Calculated properties

With transition-state theory on HSE06-D3(BJ)//r2SCAN+rVV10, we obtain for the reaction N-H* + BF3 → N-BF2* + HF (first ligand exchange) on β-Si3N4(0001) with 6.0 NH2 and 6.0 NH per nm² (1.50 nm² cell) (remark: r2SCAN+rVV10 missed its lab check on barriers; a lower path may exist) a log10 of the rate of crossing the barrier in s⁻¹ (from the gas at 1 Torr, per free site, 400 °C) of -1.2, a log10 of the rate constant of crossing the barrier in s⁻¹ (from the adsorbed state, 100 °C) of -9.5, a log10 of the rate constant of crossing the barrier in s⁻¹ (from the adsorbed state, 200 °C) of -4.8, a log10 of the rate constant of crossing the barrier in s⁻¹ (from the adsorbed state, 300 °C) of -1.8 and a log10 of the rate constant of crossing the barrier in s⁻¹ (from the adsorbed state, 400 °C) of 0.4.
With transition-state theory on RPBE//r2SCAN+rVV10, we obtain for the ligand transfer F* + NbCl5 → Cl* + NbFCl4, which hands Cl to a top Si atom (originally bonded to 3 O and 1 F) on amorphous SiO2 with 4.1 F/nm² (surface area of 1.45 nm² per cell) (remark: r2SCAN+rVV10 missed its lab check on barriers; one patch of a glass that a learned potential made; the surface is metastable, as it has a lower form) a log10 of the rate of crossing the barrier in s⁻¹ (from the gas at 1 Torr, per free site, 150 °C) of -19.7, a log10 of the rate of crossing the barrier in s⁻¹ (from the gas at 1 Torr, per free site, 250 °C) of -15.9 and a log10 of the rate of crossing the barrier in s⁻¹ (from the gas at 1 Torr, per free site, 350 °C) of -13.4.